DFT results

Calculations on Fe$_4$Ge$_2$Lu (space group P4$_2$/mnm, #136) with DFT (r2SCAN) yield a zz component of the Lu electric-field-gradient tensor in its principal axis system of 6.20 ×10²¹ V/m², a Lu quadrupolar asymmetry parameter η$_Q$ of 0.75, a Lu NQCC (absolute value) of 523 MHz, a highest Lu NQR frequency of 105 MHz, a zz component of the Fe electric-field-gradient tensor in its principal axis system of -0.76 ×10²¹ V/m² and a Fe quadrupolar asymmetry parameter η$_Q$ of 0.67.

Calculations on BaPa$_2$Rb$_2$S$_7$ (space group I4/mmm, #139) with r2SCAN+rVV10 yield a zz component of the Rb electric-field-gradient tensor in its principal axis system of -0.81 ×10²¹ V/m², a Rb quadrupolar asymmetry parameter η$_Q$ of 0.00, a Rb NQCC (absolute value) of 2.61 MHz, a highest Rb NQR frequency of 1.31 MHz, a zz component of the Ba electric-field-gradient tensor in its principal axis system of -0.23 ×10²¹ V/m² and a Ba quadrupolar asymmetry parameter η$_Q$ of 0.00.

Calculations on In$_5$La$_4$Sr (space group P4/mmm, #123) with DFT (r2SCAN) yield a zz component of the Sr electric-field-gradient tensor in its principal axis system of -1.02 ×10²¹ V/m², a Sr quadrupolar asymmetry parameter η$_Q$ of 0.00, a Sr NQCC (absolute value) of 7.49 MHz and a highest Sr NQR frequency of 1.25 MHz.

With DFT (r2SCAN), we obtain for Co$_8$Fe$_4$GaGe$_3$ (space group R-3m, #166) a zz component of the Ga electric-field-gradient tensor in its principal axis system of 0.42 ×10²¹ V/m², a Ga quadrupolar asymmetry parameter η$_Q$ of 0.00, a Ga NQCC (absolute value) of 1.74 MHz and a highest Ga NQR frequency of 0.870 MHz.

With DFT (r2SCAN), we obtain for hexagonal GdInO$_3$ a zz component of the In electric-field-gradient tensor in its principal axis system of -13.6 ×10²¹ V/m², an In quadrupolar asymmetry parameter η$_Q$ of 0.04, an In NQCC (absolute value) of 254 MHz and a highest In NQR frequency of 42.3 MHz.

With DFT (r2SCAN), we obtain for Ge$_2$In$_3$La$_3$Mn (space group P-62m, #189) a zz component of the La electric-field-gradient tensor in its principal axis system of 6.26 ×10²¹ V/m², a La quadrupolar asymmetry parameter η$_Q$ of 0.59, a La NQCC (absolute value) of 31.2 MHz, a highest La NQR frequency of 6.44 MHz, a zz component of the Mn electric-field-gradient tensor in its principal axis system of -2.59 ×10²¹ V/m² and a Mn quadrupolar asymmetry parameter η$_Q$ of 0.00.

Calculations on Cl$_7$CsTl$_2$Zn$_2$ (space group R32, #155) with r2SCAN+rVV10 yield a zz component of the Zn electric-field-gradient tensor in its principal axis system of 6.47 ×10²¹ V/m², a Zn quadrupolar asymmetry parameter η$_Q$ of 0.00, a Zn NQCC (absolute value) of 19.1 MHz and a highest Zn NQR frequency of 5.73 MHz.

Calculations on AuBaSn$_3$ (space group I4mm, #107) with DFT (r2SCAN) yield a zz component of the Ba electric-field-gradient tensor in its principal axis system of 1.68 ×10²¹ V/m², a Ba quadrupolar asymmetry parameter η$_Q$ of 0.00, a Ba NQCC (absolute value) of 9.58 MHz and a highest Ba NQR frequency of 4.79 MHz.

With r2SCAN+rVV10, we obtain for C$_{10}$H$_{11}$ClO$_2$ (space group P-1, #2) a zz component of the Cl electric-field-gradient tensor in its principal axis system of 34.7 ×10²¹ V/m², a Cl quadrupolar asymmetry parameter η$_Q$ of 0.03, a Cl NQCC (absolute value) of 68.5 MHz and a highest Cl NQR frequency of 34.3 MHz.

Calculations on Bi$_2$PtS (space group R-3m, #166) with DFT (r2SCAN) yield a zz component of the Bi electric-field-gradient tensor in its principal axis system of 8.85 ×10²¹ V/m², a Bi quadrupolar asymmetry parameter η$_Q$ of 0.00, a Bi NQCC (absolute value) of 90.3 MHz, a highest Bi NQR frequency of 15.1 MHz, a zz component of the S electric-field-gradient tensor in its principal axis system of 1.28 ×10²¹ V/m² and a S quadrupolar asymmetry parameter η$_Q$ of 0.00.

With DFT (r2SCAN), we obtain for Sc3CuN (space group Imma) a zz component of the Cu electric-field-gradient tensor in its principal axis system of -2.80 ×10²¹ V/m², a Cu quadrupolar asymmetry parameter η$_Q$ of 0.17, a Cu NQCC (absolute value) of 14.9 MHz, a highest Cu NQR frequency of 7.49 MHz, a zz component of the N electric-field-gradient tensor in its principal axis system of -0.21 ×10²¹ V/m² and a N quadrupolar asymmetry parameter η$_Q$ of 0.66.

Calculations on Y2TaMnSi2 (space group P-4m2) with DFT (r2SCAN) yield a zz component of the Mn electric-field-gradient tensor in its principal axis system of 4.36 ×10²¹ V/m², a Mn quadrupolar asymmetry parameter η$_Q$ of 0.00, a Mn NQCC (absolute value) of 34.8 MHz, a highest Mn NQR frequency of 10.4 MHz, a zz component of the Si electric-field-gradient tensor in its principal axis system of -1.63 ×10²¹ V/m² and a Si quadrupolar asymmetry parameter η$_Q$ of 0.66.

Calculations on Cd$_3$F$_4$Se (space group Cc, #9) with DFT (r2SCAN) yield a zz component of the Se electric-field-gradient tensor in its principal axis system of -3.29 ×10²¹ V/m² and a Se quadrupolar asymmetry parameter η$_Q$ of 0.86.

With DFT (r2SCAN), we obtain for AgO$_3$Ru (space group R-3, #148) a zz component of the O electric-field-gradient tensor in its principal axis system of -5.08 ×10²¹ V/m², an O quadrupolar asymmetry parameter η$_Q$ of 0.17, an O NQCC (absolute value) of 3.15 MHz and a highest O NQR frequency of 0.938 MHz.

With r2SCAN+U, we obtain for F$_9$Ge$_3$Mo (space group Cc, #9) a zz component of the Mo electric-field-gradient tensor in its principal axis system of 2.33 ×10²¹ V/m², a Mo quadrupolar asymmetry parameter η$_Q$ of 0.78, a Mo NQCC (absolute value) of 1.24 MHz and a highest Mo NQR frequency of 0.341 MHz.

Calculations on AgMnRbSe$_2$ (space group Cmme, #67) with r2SCAN+rVV10 yield a zz component of the Rb electric-field-gradient tensor in its principal axis system of 1.19 ×10²¹ V/m², a Rb quadrupolar asymmetry parameter η$_Q$ of 0.01, a Rb NQCC (absolute value) of 3.84 MHz, a highest Rb NQR frequency of 1.92 MHz, a zz component of the Ag electric-field-gradient tensor in its principal axis system of -19.2 ×10²¹ V/m² and an Ag quadrupolar asymmetry parameter η$_Q$ of 0.38.

With DFT (r2SCAN), we obtain for TaVGaC (space group P63mc) a zz component of the C electric-field-gradient tensor in its principal axis system of 0.20 ×10²¹ V/m² and a C quadrupolar asymmetry parameter η$_Q$ of 0.00.

Calculations on Ba$_2$F$_2$O$_2$ (space group C2/m, #12) with DFT (r2SCAN) yield a zz component of the Ba electric-field-gradient tensor in its principal axis system of 6.17 ×10²¹ V/m², a Ba quadrupolar asymmetry parameter η$_Q$ of 0.54, a Ba NQCC (absolute value) of 35.2 MHz, a highest Ba NQR frequency of 18.4 MHz, a zz component of the O electric-field-gradient tensor in its principal axis system of 29.7 ×10²¹ V/m² and an O quadrupolar asymmetry parameter η$_Q$ of 0.10.

With DFT (r2SCAN), we obtain for NH4ZnBP2O8 (space group P-1) a zz component of the N electric-field-gradient tensor in its principal axis system of -0.51 ×10²¹ V/m², a N quadrupolar asymmetry parameter η$_Q$ of 0.99, a N NQCC (absolute value) of 0.253 MHz, a highest N NQR frequency of 0.252 MHz, a zz component of the Zn electric-field-gradient tensor in its principal axis system of -2.04 ×10²¹ V/m² and a Zn quadrupolar asymmetry parameter η$_Q$ of 0.70.

Calculations on BaCaMnSe3 (space group Cmcm) with r2SCAN+rVV10 yield a zz component of the Ba electric-field-gradient tensor in its principal axis system of -2.57 ×10²¹ V/m², a Ba quadrupolar asymmetry parameter η$_Q$ of 0.16, a Ba NQCC (absolute value) of 14.7 MHz, a highest Ba NQR frequency of 7.36 MHz, a zz component of the Ca electric-field-gradient tensor in its principal axis system of 0.38 ×10²¹ V/m² and a Ca quadrupolar asymmetry parameter η$_Q$ of 0.20.

With DFT (r2SCAN), we obtain for Mg$_2$SnY (space group P4/mmm, #123) a zz component of the Sn electric-field-gradient tensor in its principal axis system of 16.4 ×10²¹ V/m² and a Sn quadrupolar asymmetry parameter η$_Q$ of 0.00.

Calculations on BiClTe (space group P6$_3$mc, #186) with r2SCAN+rVV10 yield a zz component of the Cl electric-field-gradient tensor in its principal axis system of 0.083 ×10²¹ V/m², a Cl quadrupolar asymmetry parameter η$_Q$ of 0.00, a Cl NQCC (absolute value) of 0.164 MHz and a highest Cl NQR frequency of 0.082 MHz.

With DFT (r2SCAN), we obtain for Ca$_2$Pt$_3$Y$_2$ (space group R-3m, #166) a zz component of the Ca electric-field-gradient tensor in its principal axis system of -1.90 ×10²¹ V/m², a Ca quadrupolar asymmetry parameter η$_Q$ of 0.00, a Ca NQCC (absolute value) of 1.87 MHz, a highest Ca NQR frequency of 0.401 MHz, a zz component of the Y electric-field-gradient tensor in its principal axis system of 5.65 ×10²¹ V/m² and an Y quadrupolar asymmetry parameter η$_Q$ of 0.00.

With DFT (r2SCAN), we obtain for F$_6$Na$_2$Nb (space group P4$_2$/mnm, #136) a zz component of the Na electric-field-gradient tensor in its principal axis system of 0.78 ×10²¹ V/m², a Na quadrupolar asymmetry parameter η$_Q$ of 0.98, a Na NQCC (absolute value) of 1.97 MHz, a highest Na NQR frequency of 1.13 MHz, a zz component of the Nb electric-field-gradient tensor in its principal axis system of 12.0 ×10²¹ V/m² and a Nb quadrupolar asymmetry parameter η$_Q$ of 0.45.

Calculations on La$_3$S$_8$Y$_5$ (space group R-3m, #166) with DFT (r2SCAN) yield a zz component of the La electric-field-gradient tensor in its principal axis system of -2.28 ×10²¹ V/m², a La quadrupolar asymmetry parameter η$_Q$ of 0.57, a La NQCC (absolute value) of 11.3 MHz and a highest La NQR frequency of 2.35 MHz.

With DFT (r2SCAN), we obtain for SrFeNiP2 (space group I-4m2) a zz component of the Sr electric-field-gradient tensor in its principal axis system of -1.85 ×10²¹ V/m², a Sr quadrupolar asymmetry parameter η$_Q$ of 0.07, a Sr NQCC (absolute value) of 13.6 MHz, a highest Sr NQR frequency of 2.27 MHz, a zz component of the Fe electric-field-gradient tensor in its principal axis system of 2.61 ×10²¹ V/m² and a Fe quadrupolar asymmetry parameter η$_Q$ of 0.07.

Calculations on CaCs$_4$F$_{12}$Mg$_3$ (space group R-3m, #166) with DFT (r2SCAN) yield a zz component of the Ca electric-field-gradient tensor in its principal axis system of 1.13 ×10²¹ V/m², a Ca quadrupolar asymmetry parameter η$_Q$ of 0.00, a Ca NQCC (absolute value) of 1.11 MHz and a highest Ca NQR frequency of 0.238 MHz.

Calculations on BaBr$_4$Y (space group C2/c, #15) with r2SCAN+rVV10 yield a zz component of the Ba electric-field-gradient tensor in its principal axis system of 6.46 ×10²¹ V/m², a Ba quadrupolar asymmetry parameter η$_Q$ of 0.57, a Ba NQCC (absolute value) of 36.9 MHz, a highest Ba NQR frequency of 19.4 MHz, a zz component of the Y electric-field-gradient tensor in its principal axis system of -8.04 ×10²¹ V/m² and an Y quadrupolar asymmetry parameter η$_Q$ of 0.08.

With r2SCAN+rVV10, we obtain for SbClF8 (space group P-1) a zz component of the Cl electric-field-gradient tensor in its principal axis system of -77.5 ×10²¹ V/m², a Cl quadrupolar asymmetry parameter η$_Q$ of 0.24, a Cl NQCC (absolute value) of 153 MHz and a highest Cl NQR frequency of 77.3 MHz.

With DFT (r2SCAN), we obtain for IrAuZn (space group P4/nmm) a zz component of the Zn electric-field-gradient tensor in its principal axis system of -2.39 ×10²¹ V/m², a Zn quadrupolar asymmetry parameter η$_Q$ of 0.00, a Zn NQCC (absolute value) of 7.05 MHz and a highest Zn NQR frequency of 2.11 MHz.

With DFT (r2SCAN), we obtain for Cu$_5$Pd$_4$Ta (space group P-1, #2) a zz component of the Ta electric-field-gradient tensor in its principal axis system of 10.9 ×10²¹ V/m², a Ta quadrupolar asymmetry parameter η$_Q$ of 0.59, a Ta NQCC (absolute value) of 833 MHz and a highest Ta NQR frequency of 172 MHz.

With DFT (r2SCAN), we obtain for Ru$_2$Y$_3$ (space group P6$_3$/m, #176) a zz component of the Y electric-field-gradient tensor in its principal axis system of -5.31 ×10²¹ V/m² and an Y quadrupolar asymmetry parameter η$_Q$ of 0.06.